Within r²SCAN+rVV10, Rh^h-stacked bilayer WS2 (AbA AbA) (stacking sequence read from the bottom up, capital letters denote anions) (remark: not checked against measurements) is found to have an energy relative to AbA BcB stacking of 65.63 meV per unit cell and an interlayer spacing between the facing atomic planes of 3.724 Å. Within r²SCAN+rVV10, a parallel bilayer of WSe2 in AbA AbA stacking (at -1% biaxial strain, sites lettered from the bottom, anions in capitals) (remark: not checked against measurements) is found to have an energy relative to AbA BcB stacking of 66.57 meV per unit cell and an interlayer spacing between the facing atomic planes of 3.872 Å. a two-layer WSe2/WSSe heterostack (bottom to top: WSe2, then S-W-Se, on sites AbA CaC) (sites labeled bottom to top, uppercase for anions and lowercase for cations, strained to the same lattice parameter) was studied in optB86b-vdW (remark: not checked against measurements; sensitive to the choice of valence shells), where its energy relative to AbA BcB stacking equals 6.99 meV per unit cell and its interlayer spacing between the facing atomic planes equals 3.130 Å. a bilayer of H-WSTe (S-W-Te from the bottom) on MoSe2 midway between AbA BcB and AbA CaC stacking (sites labeled bottom to top, uppercase for anions and lowercase for cations, strained to the same lattice parameter) was studied in r²SCAN+rVV10 (remark: not checked against measurements), where its energy relative to AbA BcB stacking equals 18.71 meV per unit cell, its interlayer spacing between the facing atomic planes equals 3.249 Å and its electrostatic potential step (vacuum above minus below) equals 1432.6 mV.